Relaxed structures from a DFT study of the ligand transfer F* + Al(CH3)2(OCH3) → OCH3* + AlF(CH3)2, which hands OCH3 to a top La atom (originally bonded to 9 F) on LaF3(0001)

They can include metastable forms and reference structures, such as a clean host or a free molecule. Learned potentials proposed many of the starting structures, and made any amorphous part.

A molecule (1 Al, 3 C, 9 H and 1 O atoms), relaxed in r2SCAN+rVV10:
14
pbc="F F F"
Al -0.38 -0.284 0.122
C 0.36 -0.983 -1.539
H 0.219 -0.279 -2.365
H 1.438 -1.155 -1.466
H -0.102 -1.926 -1.839
C -1.948 -0.979 1.03
H -2.04 -0.592 2.047
H -2.863 -0.706 0.496
H -1.941 -2.071 1.082
O 0.372 1.052 0.848
C 1.488 1.816 0.469
H 1.196 2.859 0.313
H 2.245 1.794 1.259
H 1.954 1.453 -0.457

A slab (1 Al, 3 C, 81 F, 9 H, 27 La and 1 O atoms), relaxed in r2SCAN+rVV10 with the first 24 atoms held:
122
Lattice="12.3864 0 0 6.1932 10.727 0 0 0 27.5" pbc="T T F"
F 9.851 0.834 6.003
F 6.738 0.966 6.004
F 1.99 1.778 6.003
F 3.66 4.408 6.004
F 12.938 4.535 6
F 8.18 5.353 6.004
F 9.845 7.982 6
F 6.738 8.114 6.003
F 14.376 8.937 6
F 10.323 3.577 6.57
F 16.513 7.152 6.57
F 10.322 10.725 6.57
F 0 0 7.025
F 6.193 3.575 7.03
F 12.386 7.151 7.018
La 8.314 2.275 7.205
La 4.007 2.389 7.205
La 12.455 2.486 7.204
La 14.505 5.848 7.205
La 10.198 5.968 7.205
La 6.259 6.062 7.205
La 8.312 9.424 7.204
La 16.392 9.543 7.204
La 12.455 9.638 7.205
F 14.448 3.575 8.014
F 8.257 7.153 8.015
F 14.454 10.726 8.019
F 2.28 0.904 8.416
F 5.835 1.152 8.411
F 10.466 1.518 8.411
F 8.471 4.483 8.406
F 12.027 4.723 8.401
F 4.272 5.095 8.427
F 14.669 8.06 8.407
F 5.833 8.302 8.407
F 10.461 8.675 8.412
F 8.106 2.15 9.607
F 12.665 2.358 9.614
F 3.992 2.637 9.609
F 14.28 5.729 9.597
F 6.481 5.96 9.606
F 10.205 6.216 9.597
F 8.088 9.31 9.608
F 12.665 9.512 9.601
F 16.412 9.784 9.618
F 10.317 3.579 10.344
F 4.129 0.006 10.367
F 4.126 7.134 10.368
La 6.177 1.16 10.845
La 10.287 1.233 10.841
La 12.367 4.728 10.818
La 8.302 4.795 10.823
La 6.175 8.299 10.826
La 10.287 8.378 10.84
La 14.494 8.362 10.822
La 2.119 1.218 10.858
F 6.201 3.589 10.891
La 4.093 4.775 10.873
F 12.386 7.156 10.931
F 12.385 0.003 10.98
F 14.432 3.586 11.297
F 8.254 7.168 11.267
F 14.459 10.722 11.268
F 10.403 5.695 12.036
F 14.64 6.177 12.038
F 4.237 2.151 12.072
F 12.083 2.476 12.071
F 8.45 2.631 12.07
F 5.907 6.012 12.073
F 16.591 9.205 12.081
F 12.093 9.596 12.055
F 8.485 9.76 12.068
F 6.593 1.163 13.222
F 8.111 5.136 13.234
F 10.182 0.876 13.258
F 1.843 1.44 13.272
F 3.936 4.503 13.324
F 12.627 4.881 13.252
F 10.216 8.072 13.287
F 6.534 8.359 13.269
F 14.24 8.526 13.275
F 4.134 0.069 13.715
F 10.298 3.551 13.676
F 4.152 7.104 13.732
La 10.288 5.824 14.446
La 14.477 6.035 14.404
La 8.355 2.358 14.481
La 12.285 2.455 14.48
La 6.219 6.086 14.461
La 16.489 9.389 14.477
La 8.387 9.602 14.467
La 12.297 9.647 14.457
La 4.072 2.327 14.607
F 6.212 3.632 14.613
F 18.555 10.708 14.746
F 12.352 7.172 14.803
F 14.37 3.649 14.995
F 14.486 10.667 15.034
F 8.3 7.188 15.057
F 5.826 0.97 15.63
F 8.711 4.423 15.629
F 2.457 0.865 15.703
F 10.353 1.767 15.688
F 11.807 4.491 15.678
F 14.971 7.955 15.699
F 5.668 8.07 15.698
F 10.368 9.06 15.712
F 4.128 5.36 15.76
O 4.257 3.032 16.96
H 6.963 4.943 17.16
Al 4.352 4.757 17.439
H 4.04 1.071 17.586
C 6.185 5.367 17.81
H 6.265 6.459 17.763
C 4.326 2.043 17.987
H 14.238 5.01 17.956
H 5.344 1.97 18.382
C 15.166 5.363 18.425
H 15.114 6.456 18.46
H 3.64 2.293 18.804
H 6.505 5.095 18.822
H 15.129 5.017 19.462

A slab (1 Al, 3 C, 81 F, 9 H, 27 La and 1 O atoms), relaxed in r2SCAN+rVV10 with the first 24 atoms held:
122
Lattice="12.3864 0 0 6.1932 10.727 0 0 0 27.5" pbc="T T F"
F 9.851 0.834 6.003
F 6.738 0.966 6.004
F 1.99 1.778 6.003
F 3.66 4.408 6.004
F 12.938 4.535 6
F 8.18 5.353 6.004
F 9.845 7.982 6
F 6.738 8.114 6.003
F 14.376 8.937 6
F 10.323 3.577 6.57
F 16.513 7.152 6.57
F 10.322 10.725 6.57
F 0 0 7.025
F 6.193 3.575 7.03
F 12.386 7.151 7.018
La 8.314 2.275 7.205
La 4.007 2.389 7.205
La 12.455 2.486 7.204
La 14.505 5.848 7.205
La 10.198 5.968 7.205
La 6.259 6.062 7.205
La 8.312 9.424 7.204
La 16.392 9.543 7.204
La 12.455 9.638 7.205
F 8.257 0 8.031
F 2.066 3.577 8.029
F 8.257 7.149 8.028
F 2.287 0.917 8.424
F 5.838 1.129 8.409
F 10.451 1.529 8.412
F 8.494 4.489 8.411
F 12.033 4.71 8.403
F 4.254 5.11 8.408
F 14.672 8.07 8.404
F 5.838 8.286 8.397
F 10.452 8.673 8.398
F 8.067 2.188 9.607
F 12.655 2.329 9.613
F 4.061 2.656 9.602
F 14.256 5.769 9.605
F 6.463 5.895 9.595
F 10.256 6.223 9.602
F 8.073 9.322 9.597
F 12.641 9.462 9.619
F 16.444 9.797 9.604
F 4.118 0.007 10.325
F 4.129 7.152 10.327
F 10.329 3.572 10.353
La 6.159 1.165 10.844
La 10.307 1.225 10.846
La 12.369 4.731 10.839
La 4.114 4.802 10.835
La 8.303 4.77 10.839
La 6.173 8.304 10.81
La 14.498 8.344 10.836
La 10.307 8.383 10.819
La 2.108 1.214 10.874
F 6.199 3.581 11.037
F 6.204 10.722 11.031
F 12.39 7.16 11.052
F 8.262 7.157 11.247
F 8.25 0 11.26
F 2.072 3.59 11.267
F 10.339 5.661 12.049
F 5.929 6.095 12.033
F 8.531 9.717 12.043
F 4.141 2.075 12.057
F 12.153 2.499 12.078
F 8.521 2.56 12.062
F 14.72 6.128 12.058
F 16.55 9.239 12.054
F 12.058 9.701 12.083
F 12.623 4.978 13.234
F 6.472 8.452 13.235
F 14.169 8.49 13.244
F 10.338 0.89 13.259
F 1.799 1.268 13.347
F 6.443 1.392 13.264
F 4.216 4.475 13.259
F 8.013 4.92 13.264
F 10.274 8.062 13.261
F 10.351 3.557 13.68
F 16.5 7.167 13.657
F 4.105 0.052 13.801
La 6.08 6.033 14.436
La 8.355 9.512 14.409
La 4.215 2.35 14.55
La 8.377 2.435 14.47
La 12.289 2.419 14.513
La 10.332 5.832 14.453
La 14.53 6.031 14.46
La 16.509 9.421 14.466
La 12.278 9.604 14.482
F 14.446 3.571 14.783
F 6.251 3.617 14.946
F 8.254 7.125 14.908
F 12.373 7.175 14.9
F 6.202 10.683 14.902
F 14.463 10.716 14.861
F 11.906 4.518 15.643
F 4.118 5.414 15.65
F 5.797 0.879 15.696
F 10.31 1.745 15.683
F 8.844 4.438 15.686
F 5.678 8.044 15.66
F 14.956 8.055 15.67
F 10.296 8.943 15.687
F 2.488 0.777 15.859
O 3.835 2.637 16.965
H 13.004 3.23 17.23
H 12.364 1.581 17.411
Al 2.575 1.488 17.518
H 5.037 4.188 17.596
C 13.166 2.265 17.723
H 5.757 2.56 17.739
C 4.837 3.143 17.839
H 10.354 10.413 18.389
C 3.241 0.147 18.764
H 12.948 2.46 18.779
H 4.511 3.089 18.882
H 8.715 10.065 18.928
H 3.468 0.556 19.753

A slab (1 Al, 3 C, 81 F, 9 H, 27 La and 1 O atoms), relaxed in r2SCAN+rVV10 with the first 24 atoms held:
122
Lattice="12.3864 0 0 6.1932 10.727 0 0 0 27.5" pbc="T T F"
F 9.851 0.834 6.003
F 6.738 0.966 6.004
F 1.99 1.778 6.003
F 3.66 4.408 6.004
F 12.938 4.535 6
F 8.18 5.353 6.004
F 9.845 7.982 6
F 6.738 8.114 6.003
F 14.376 8.937 6
F 10.323 3.577 6.57
F 16.513 7.152 6.57
F 10.322 10.725 6.57
F 0 0 7.025
F 6.193 3.575 7.03
F 12.386 7.151 7.018
La 8.314 2.275 7.205
La 4.007 2.389 7.205
La 12.455 2.486 7.204
La 14.505 5.848 7.205
La 10.198 5.968 7.205
La 6.259 6.062 7.205
La 8.312 9.424 7.204
La 16.392 9.543 7.204
La 12.455 9.638 7.205
F 14.447 3.585 8.007
F 8.266 7.151 8.009
F 14.446 10.721 8.01
F 2.25 0.897 8.403
F 5.839 1.157 8.438
F 10.481 1.499 8.404
F 8.474 4.473 8.423
F 12.019 4.723 8.412
F 4.272 5.1 8.423
F 14.669 8.05 8.401
F 5.849 8.33 8.399
F 10.465 8.673 8.405
F 8.167 2.098 9.611
F 12.655 2.405 9.614
F 3.916 2.616 9.593
F 14.27 5.759 9.612
F 6.494 6.023 9.595
F 10.23 6.207 9.615
F 8.146 9.291 9.621
F 12.649 9.474 9.61
F 16.362 9.752 9.607
F 4.135 0.034 10.397
F 10.291 3.552 10.431
F 4.151 7.133 10.395
F 6.186 3.584 10.596
La 2.1 1.23 10.829
La 10.279 1.186 10.824
La 12.351 4.72 10.843
La 4.087 4.76 10.839
La 8.271 4.791 10.845
La 6.203 8.296 10.816
La 14.505 8.333 10.817
La 10.29 8.393 10.823
F 6.202 10.719 10.77
La 6.21 1.18 10.873
F 12.382 7.155 11.001
F 14.425 3.608 11.243
F 8.293 7.155 11.237
F 14.425 10.686 11.247
F 4.354 2.233 12.059
F 12.076 2.359 12.089
F 8.216 2.646 12.093
F 10.423 5.646 12.08
F 5.934 5.849 12.057
F 14.672 6.196 12.068
F 16.668 9.283 12.076
F 12.042 9.625 12.068
F 8.455 9.828 12.114
F 9.839 0.851 13.168
F 2.005 1.78 13.18
F 6.733 8.123 13.157
F 3.912 4.517 13.306
F 12.698 4.788 13.299
F 8.137 5.109 13.271
F 10.227 8.063 13.302
F 14.244 8.571 13.277
F 6.482 1.114 13.389
F 10.312 3.441 13.719
F 4.226 7.237 13.696
F 4.034 0.081 13.857
F 18.562 10.713 14.044
La 12.219 9.53 14.42
La 8.353 2.321 14.514
La 4 2.387 14.541
La 12.416 2.424 14.494
La 10.31 5.75 14.466
La 6.188 6.072 14.453
La 14.631 6.065 14.453
La 8.28 9.48 14.512
La 16.443 9.545 14.487
F 6.201 3.562 14.613
F 12.392 7.113 14.816
F 14.439 3.712 15.139
F 8.327 7.089 15.136
F 14.333 10.655 15.129
F 5.935 8.419 15.543
F 2.002 0.933 15.565
F 10.502 1.339 15.555
F 8.754 4.375 15.657
F 11.759 4.376 15.734
F 4.269 5.497 15.685
F 15.036 8.015 15.714
F 10.324 8.992 15.738
F 5.647 0.794 15.876
O 4.331 2.634 16.968
H 7.576 3.207 17.211
H 8.18 1.542 17.397
Al 5.598 1.49 17.53
H 2.554 3.536 17.516
C 7.404 2.253 17.72
C 3.567 3.395 17.897
H 4.02 4.377 18.048
H 10.184 10.466 18.488
C 4.947 0.168 18.804
H 7.648 2.451 18.769
H 3.499 2.874 18.857
H 11.841 10.061 18.914
H 4.802 0.574 19.81

A slab (1 C, 80 F, 3 H, 27 La and 1 O atoms), relaxed in r2SCAN+rVV10 with the first 24 atoms held:
112
Lattice="12.3864 0 0 6.1932 10.727 0 0 0 27.5" pbc="T T F"
F 9.851 0.834 6.003
F 6.738 0.966 6.004
F 1.99 1.778 6.003
F 3.66 4.408 6.004
F 12.938 4.535 6
F 8.18 5.353 6.004
F 9.845 7.982 6
F 6.738 8.114 6.003
F 14.376 8.937 6
F 10.323 3.577 6.57
F 16.513 7.152 6.57
F 10.322 10.725 6.57
F 0 0 7.025
F 6.193 3.575 7.03
F 12.386 7.151 7.018
La 8.314 2.275 7.205
La 4.007 2.389 7.205
La 12.455 2.486 7.204
La 14.505 5.848 7.205
La 10.198 5.968 7.205
La 6.259 6.062 7.205
La 8.312 9.424 7.204
La 16.392 9.543 7.204
La 12.455 9.638 7.205
F 8.264 0.001 8.002
F 2.061 3.57 8.003
F 8.254 7.157 8.004
F 2.273 0.893 8.417
F 5.843 1.176 8.406
F 10.476 1.523 8.418
F 8.45 4.469 8.407
F 12.028 4.737 8.421
F 4.29 5.082 8.403
F 14.656 8.047 8.42
F 5.828 8.313 8.418
F 10.477 8.667 8.421
F 8.152 2.122 9.614
F 12.662 2.371 9.617
F 3.958 2.607 9.605
F 14.351 5.671 9.598
F 6.471 5.993 9.609
F 10.125 6.188 9.6
F 8.109 9.303 9.615
F 12.691 9.595 9.597
F 16.38 9.783 9.619
F 10.32 3.594 10.425
F 16.5 7.141 10.418
F 10.339 10.716 10.416
F 6.193 3.574 10.729
F 12.388 7.152 10.654
La 2.112 1.198 10.844
La 6.209 1.151 10.822
La 10.288 1.229 10.849
La 12.403 4.732 10.842
La 4.086 4.774 10.82
La 8.283 4.798 10.827
La 6.18 8.293 10.844
La 10.285 8.346 10.843
La 14.476 8.375 10.843
F 6.192 10.725 10.913
F 8.281 0.001 11.288
F 2.05 3.55 11.266
F 8.249 7.173 11.26
F 4.293 2.146 12.068
F 12.079 2.423 12.086
F 8.369 2.646 12.092
F 10.532 5.792 12.06
F 5.907 5.929 12.081
F 14.493 6.217 12.057
F 16.641 9.244 12.086
F 12.148 9.447 12.052
F 8.446 9.775 12.082
F 6.641 1.016 13.201
F 3.712 4.445 13.174
F 8.194 5.308 13.181
F 10.162 0.891 13.301
F 1.889 1.473 13.305
F 12.692 4.73 13.306
F 10.148 8.094 13.308
F 6.544 8.341 13.301
F 14.336 8.615 13.301
F 4.184 0.062 13.673
F 10.227 3.59 13.701
F 4.169 7.059 13.695
F 6.197 3.59 14.159
La 12.352 9.647 14.45
La 8.289 2.303 14.505
La 4.063 2.373 14.469
La 12.229 2.484 14.479
La 10.254 5.862 14.458
La 14.574 5.935 14.457
La 6.238 6.033 14.489
La 16.516 9.345 14.479
La 8.432 9.617 14.479
F 12.39 7.14 14.684
F 0.012 -0.001 14.784
F 14.363 3.566 15.138
F 14.531 10.619 15.14
F 8.32 7.235 15.15
O 5.921 1.196 15.644
F 8.398 4.475 15.57
F 4.31 5.04 15.566
F 2.68 0.855 15.739
F 10.321 1.844 15.73
F 11.715 4.512 15.717
F 15.014 7.872 15.714
F 5.639 8.014 15.727
F 10.453 9.072 15.722
C 5.863 0.89 17.024
H 12.531 10.645 17.247
H 4.828 0.823 17.381
H 6.394 1.637 17.628

A slab (1 Al, 3 C, 81 F, 9 H, 27 La and 1 O atoms), relaxed in r2SCAN+rVV10 with the first 24 atoms held:
122
Lattice="12.3864 0 0 6.1932 10.727 0 0 0 27.5" pbc="T T F"
F 9.851 0.834 6.003
F 6.738 0.966 6.004
F 1.99 1.778 6.003
F 3.66 4.408 6.004
F 12.938 4.535 6
F 8.18 5.353 6.004
F 9.845 7.982 6
F 6.738 8.114 6.003
F 14.376 8.937 6
F 10.323 3.577 6.57
F 16.513 7.152 6.57
F 10.322 10.725 6.57
F 0 0 7.025
F 6.193 3.575 7.03
F 12.386 7.151 7.018
La 8.314 2.275 7.205
La 4.007 2.389 7.205
La 12.455 2.486 7.204
La 14.505 5.848 7.205
La 10.198 5.968 7.205
La 6.259 6.062 7.205
La 8.312 9.424 7.204
La 16.392 9.543 7.204
La 12.455 9.638 7.205
F 8.257 0 8.031
F 2.066 3.577 8.029
F 8.257 7.149 8.029
F 2.288 0.917 8.424
F 5.838 1.129 8.409
F 10.451 1.529 8.412
F 8.494 4.489 8.411
F 12.033 4.71 8.403
F 4.254 5.11 8.408
F 14.673 8.071 8.404
F 5.839 8.286 8.397
F 10.452 8.673 8.398
F 8.066 2.189 9.607
F 12.655 2.328 9.613
F 4.062 2.655 9.602
F 14.255 5.77 9.605
F 6.462 5.894 9.595
F 10.257 6.223 9.602
F 8.072 9.323 9.597
F 12.641 9.462 9.619
F 16.445 9.797 9.604
F 4.118 0.007 10.325
F 4.129 7.152 10.326
F 10.329 3.572 10.352
La 6.159 1.165 10.844
La 10.307 1.225 10.846
La 12.369 4.731 10.838
La 4.114 4.802 10.835
La 8.303 4.769 10.839
La 6.173 8.305 10.81
La 14.498 8.344 10.836
La 10.307 8.383 10.819
La 2.108 1.214 10.874
F 6.199 3.581 11.038
F 6.204 10.722 11.033
F 12.389 7.16 11.053
F 8.262 7.157 11.246
F 8.25 0 11.26
F 2.072 3.59 11.266
F 10.337 5.661 12.049
F 5.929 6.096 12.033
F 8.532 9.716 12.043
F 4.139 2.074 12.058
F 12.153 2.501 12.078
F 8.522 2.56 12.062
F 14.721 6.127 12.057
F 16.548 9.238 12.055
F 12.058 9.702 12.084
F 12.622 4.982 13.233
F 6.47 8.454 13.235
F 14.166 8.486 13.244
F 10.341 0.89 13.259
F 1.796 1.265 13.346
F 6.442 1.395 13.264
F 4.219 4.475 13.258
F 8.012 4.918 13.264
F 10.277 8.062 13.261
F 10.351 3.556 13.681
F 16.5 7.167 13.657
F 4.105 0.053 13.802
La 6.08 6.032 14.435
La 8.355 9.512 14.409
La 8.376 2.436 14.471
La 12.289 2.417 14.513
La 10.334 5.832 14.453
La 14.529 6.031 14.46
La 16.51 9.421 14.466
La 12.278 9.603 14.482
La 4.216 2.35 14.55
F 14.446 3.571 14.779
F 6.251 3.617 14.949
F 8.254 7.125 14.905
F 12.373 7.176 14.904
F 6.202 10.682 14.906
F 14.463 10.716 14.857
F 11.908 4.517 15.642
F 4.118 5.412 15.649
F 5.798 0.879 15.696
F 10.308 1.744 15.684
F 8.845 4.439 15.686
F 5.678 8.042 15.66
F 14.957 8.055 15.67
F 10.295 8.943 15.688
F 2.486 0.779 15.859
O 3.835 2.636 16.965
H 13.006 3.233 17.232
H 12.363 1.585 17.411
Al 2.573 1.487 17.518
H 5.066 4.174 17.571
C 13.166 2.268 17.724
H 5.742 2.533 17.773
C 4.836 3.142 17.841
H 10.319 10.371 18.36
C 3.239 0.145 18.763
H 12.948 2.461 18.78
H 4.491 3.129 18.879
H 8.693 10.093 18.974
H 3.523 0.565 19.732

A molecule (1 Al, 3 C, 9 H and 1 O atoms), relaxed in r2SCAN+rVV10:
14
pbc="F F F"
Al -0.348 -0.315 0.097
C 0.798 -1.173 -1.225
H 1.265 -0.464 -1.911
H 1.613 -1.719 -0.737
H 0.252 -1.905 -1.825
C -1.893 -1.148 0.925
H -2.372 -0.492 1.653
H -2.645 -1.428 0.182
H -1.618 -2.072 1.441
O 0.008 1.264 0.607
C 1.025 2.168 0.264
H 0.592 3.075 -0.168
H 1.586 2.457 1.159
H 1.735 1.751 -0.461
